Calculated properties

Formula & Space group & Theory & Result \\
\hline
C17H16O3 & P21 & r2SCAN+rVV10 & hole effective mass at 10° from the normal to the ab plane 13 m_e; hole effective mass along b 20 m_e \\
F7NbRb2 & C2/c, no. 15 & r²SCAN & effective hole mass along a direction tilted 4° from the c axis 18 m_e \\
F8GdLi2Sm & I-4, no. 82 & r²SCAN & in-plane (ab) hole effective mass 26 m_e; effective mass of holes in the c direction 22 m_e \\
C9H14Br4 & P-1, no. 2 & r2SCAN+rVV10 & hole effective mass along a direction 11° from [111] 6.5 m_e; hole effective mass along a direction 23° from [1−1−1] 10 m_e; hole effective mass along a direction 13° from [01−1] 16 m_e \\
C12H9GdN2O8 & Cc, no. 9 & r2SCAN+rVV10 & effective mass of holes in the c direction 3.9 m_e; hole effective mass along b 4.6 m_e \\
C8H7NO6 & P21/m & r2SCAN+rVV10 & hole effective mass along b 33 m_e; hole effective mass along a direction 18° from [10−1] 40 m_e \\
Na3MnCr2O6 & C2/m & r2SCAN+U & effective mass of holes at 3° to the a-axis 14 m_e; hole effective mass along b 16 m_e \\
Mn3Ga2Cr12Se24 & I-4m2 & r²SCAN & in-plane (ab) hole effective mass 3.5 m_e; effective mass of holes in the c direction 3.0 m_e \\